Computed values

Q: What does PBEsol ΔSCF on r²SCAN+rVV10 geometries give for an F atom (bonded to 3 Mo of the surface; one of 2 alike) of reacted XeF2 (split into Xe (with no bond to the surface) and 2 × F (on Mo)) on Mo(110)-(2×1) with 0.5 ML of O in threefold hollow sites (0.89 nm⁻² coverage) (remark: its lab check passed, but had no case like this; other products may be lower)?
A: The F 1s BE (vs. EF, one-point calibration to experiment) is 684.46 eV.

Q: What does RPBE ΔSCF on r²SCAN+rVV10 geometries give for a C atom (bonded to 3 H and S) of intact adsorbed MeSH on (111) surface of iridium with 25% of its fcc hollows occupied by oxygen in a 2×2 superstructure (0.98 nm⁻² coverage) (remark: its lab check passed, but had no case like this)?
A: The C 1s BE (vs. EF, one-point calibration to experiment) is 284.79 eV.

Q: What does PBE0-D3(BJ)//ωB97X-D3(BJ) give for the gas-phase dissociative ionization e⁻ + GaMe2(NH2) → GaMe(NH2)⁺ + CH3 + 2 e⁻ (remark: not checked against measurements)?
A: The thermochemical reaction threshold ΔE(0 K) is 9.45 eV.

Q: What does HSE06 on r²SCAN geometries give for a Zn atom (bonded to 4 O; 2.91 Å from the defect) at interstitial H (charge -1; as a hydroxyl; nearest metals Zn at 2.3 Å, Zn at 2.5 Å, Zn at 2.6 Å, In at 2.9 Å and Zn at 2.9 Å) in amorphous In-Ga-Zn oxide (In:Ga:Zn = 1:1:2) (remark: such values missed their lab check; a learned potential made the glass; it may ionize in a larger cell; metals trap two of the electrons, and in HSE06 such forms are almost never as stable as charge +1; includes a lasting rearrangement of the glass)?
A: The C_Q (e²qQ/h) of ⁶⁷Zn is 19.3 MHz.